Formula, Space group, Functional, Magnetization M [μB per atom], lab value
Co₅Mn, "P4/mmm, no. 123", r²SCAN, 2.1, -
ordered Hf₂.₅Ti₀.₅Ru₂, "P4/mmm, no. 123", r²SCAN, 0.0, -
Sr2YCu2MnO7, Ima2, r2SCAN+U, 0.3, -
Zr7Co2Rh2, Imm2, r²SCAN, 0.0, -
IrSc₃Y₃Si₂, "P6̄2m, no. 189", r²SCAN, 0.2, -
IrAlCaO₆, "P3̄1c, no. 163", r²SCAN, 0.0, -
NpPaCs₂Se₆, "Fm3̄m, no. 225", r2SCAN+rVV10, 0.0, -
ordered Co₃Ge₀.₅Si₀.₅, "P4/mmm, no. 123", r²SCAN, 1.3, -
IrNi₂Co, "Cm, no. 8", r²SCAN, 1.0, -
V₂CrLi₃Se₆, "C2/m, no. 12", r²SCAN, 0.6, -
Ni₄Mn, "Immm, no. 71", r²SCAN, 1.3, "Ni0.8Mn0.2 (alloy): saturation moment per atom = 0.43 μB (96 K, at elevated temperature, not extrapolated to 0 K, magnetization)"
CeLiOS, "P4/nmm, no. 129", r²SCAN, 0.0, -
Np₂MnNa₃Se₆, "C2/m, no. 12", r2SCAN+rVV10, 1.0, -
BaGdCuTe2Se, Cmcm, r2SCAN+rVV10, 0.0, -
ZnCo(HPO₃)₂·5H₂O, "P1̄, no. 2", r2SCAN+U, 0.1, -
Sn₃MoV₁₂, "Pmmm, no. 47", r²SCAN, 0.0, -
Sc5Al2Sn, I4/mcm, r²SCAN, 0.0, -
Cr₄Mo₃V, "Pmmm, no. 47", r²SCAN, 0.1, -
RuNiSr₂O₆, "Fm3̄m, no. 225", r2SCAN+U, 0.4, -
Al₆CrLi, "P4/mmm, no. 123", r²SCAN, 0.0, -
Cs3BaNi2F9, P-3m1, r2SCAN+U, 0.0, -
MgCo₃P₄O₁₄, "P2₁/c, no. 14", r2SCAN+U, 0.0, -
Hf2TiRh, P4/mmm, r²SCAN, 0.0, -
Li2PaTi2S6, C2/m, r²SCAN, 0.0, -
Co₂Tl₂KF₇, "C2, no. 5", r2SCAN+U, 0.0, -
Ga₃PtNi₁₂, "P4/mmm, no. 123", r²SCAN, 0.4, -
KCaCrF6, P-31c, r2SCAN+U, 0.3, -
MoCa₂O₄F, "C2/m, no. 12", r2SCAN+U, 0.0, -
IrFeLi₃O₅, "P1̄, no. 2", r2SCAN+U, 0.0, -
La4BiSb2, I-42d, r2SCAN+rVV10, 0.2, -
GdCuGe, P63/mmc, r²SCAN, 0.0, -
La6FeSn2, Fm-3m, r²SCAN, 0.0, -